DFT results

CuC3NH4I in P-1, atomically thin sheet, 1 ML / HSE06+D3 / conduction band minimum below the vacuum level 3.14 eV